First-principles data

Task: estimate the GW (G₀W₀@HSE06) result for ClH₂HgN (Pmma) (+0.5% uniaxial strain along [010]).
Answer: theoretical VBM–CBM gap 5.10 eV

Q: What does GW (G₀W₀@PBEsol) give for CdIn₂O₆Si (R-3)?
A: The theoretical VBM–CBM gap is 2.57 eV.

As measured, O2Sn (P42/mnm) has a band gap of 3.6 eV (n-type).
Task: estimate the HSE06 result for rutile O₂Sn (P4₂/mnm).
Answer: theoretical VBM–CBM gap 2.84 eV

As measured, MgTe (P63mc) has a band gap of 3.49 eV (β, wurtzite, direct).
Task: estimate the DD-PBE0 result for wurtzite MgTe.
Answer: theoretical VBM–CBM gap 3.68 eV

In the lab, HgS (trigonal) shows a band gap of 2.0 eV (approximate value).
Q: What does HSE06+D3(BJ) give for HgS (C2)?
A: The theoretical VBM–CBM gap is 2.34 eV.

Task: estimate the HSE06 result for Al₂Ba₂O₉SrZr (P-3m1).
Answer: theoretical VBM–CBM gap 0.00 eV

Task: estimate the HSE06 result for B2 InRh (-2% biaxial strain in the (001) plane).
Answer: theoretical VBM–CBM gap 0.00 eV

Q: What does HISS give for RbKHgP (P63mc) (on the lattice of RbKNaP)?
A: The theoretical VBM–CBM gap is 0.00 eV.

Q: What does HSE06 give for Ag₂Cl₆NaSc (R3) (+1.5% biaxial strain in the (0001) plane, other dimensions held)?
A: The theoretical VBM–CBM gap is 4.42 eV.

Q: What does HSE06 give for BaCO3 (R3m) (+0.5% biaxial strain in the (0001) plane)?
A: The theoretical VBM–CBM gap is 6.33 eV.

Q: What does r2SCAN give for CGeSi₃Sn₅ (Cm) (-4.5% biaxial strain in the (001) plane)?
A: The theoretical VBM–CBM gap is 0.00 eV.

Q: What does PBEsol give for BrClH₄O₂Sr (Cm)?
A: The theoretical VBM–CBM gap is 4.87 eV.